Computed values

We ran HSE06 hybrid DFT on Sr$_{2}$AgO$_{2}$Cl (R$\bar{3}$m) and found that its theoretical lowest direct bandgap is 4.39 eV.